r²SCAN run on HfZr3O8 (P1) finished: net magnetic moment μ = 0.00 μB per atom
r²SCAN run on GaNi4Ge3 (Cm) finished: net magnetic moment μ = 0.00 μB per atom
r²SCAN run on V3GeC (Cmcm) finished: net magnetic moment μ = 0.00 μB per atom
r²SCAN run on La7Ir3 (P63mc) finished: net magnetic moment μ = 0.00 μB per atom
r²SCAN run on Mn2Co3Ga (Cmmm) finished: net magnetic moment μ = 1.40 μB per atom
r²SCAN run on Mg3PdAl4(HPO4)4(PO4)4·8H2O (P1) (remark: the magnetic order is undecided) finished: net magnetic moment μ = 0.03 μB per atom
r²SCAN run on Ba6SrHf(BO3)6 (R-3) finished: net magnetic moment μ = 0.00 μB per atom
r²SCAN run on CdMgSeS (Pna2_1) finished: net magnetic moment μ = 0.00 μB per atom
HSE run on CeCa2O4 (Pbam) finished: net magnetic moment μ = 0.00 μB per atom
r²SCAN run on Ti11La24GeO60 (Pm) finished: net magnetic moment μ = 0.00 μB per atom
r²SCAN run on Pt4Y3La2 (P2_1/c) finished: net magnetic moment μ = 0.00 μB per atom
r²SCAN+rVV10 run on LaNiSn (Pnma) finished: net magnetic moment μ = 0.00 μB per atom
r²SCAN run on FeV6Si (Pm-3) finished: net magnetic moment μ = 0.00 μB per atom
HSE run on TiBiO3Cl (C2/m) finished: net magnetic moment μ = 0.00 μB per atom
r²SCAN+rVV10 run on ordered Sn0.5Ge0.5O2 (P-42_1m) finished: net magnetic moment μ = 0.00 μB per atom
r²SCAN run on TiPdAu2 (Pmmn) finished: net magnetic moment μ = 0.00 μB per atom